- Sc at the Σ13 (431)[-111] symmetric tilt grain boundary in bcc Mo, substituting for Mo 2.3 Å from the boundary plane, one solute atom per 1.01 nm²: r2SCAN meta-GGA (remark: this method missed its lab check) segregation energy relative to a substitutional site in bulk Mo (negative = favorable segregation) 0.11 eV